Calculated properties

When P4/nmm Ba2OTe(001) on P4/nmm CaHBr(001) is calculated with r2SCAN+rVV10, the work of separation per unit area is 0.206 J/m², the shortest distance across the interface is 3.58 Å and the interfacial dipole is 0.0735 eV.

We ran r2SCAN+rVV10 on I4mm BaSrTi2O6(110) [perovskite (100)] on P4/nmm ThOS(001) and found that its work of separation per unit area is 0.875 J/m², its shortest distance across the interface is 2.60 Å and its interfacial dipole is 0.675 eV.

When GaN with an a-Hf<sub>0.8</sub>Sm<sub>0.2</sub>O<sub>1.9</sub> overlayer is calculated with r²SCAN (remark: a learned potential made the glass), the density of the insulating layer is 8.87 g/cc and the insulator's high-frequency relative permittivity ε<sub>∞</sub> is 4.17.

We ran r2SCAN+rVV10 with HSE06 band edges on Fm-3m LiI(100) on C2/m Y2Si2O7(110) and found that its E<sub>v</sub>(LiI) - E<sub>v</sub>(Y<sub>2</sub>Si<sub>2</sub>O<sub>7</sub>) is 2.34 eV and its E<sub>c</sub>(LiI) - E<sub>c</sub>(Y<sub>2</sub>Si<sub>2</sub>O<sub>7</sub>) is 0.690 eV.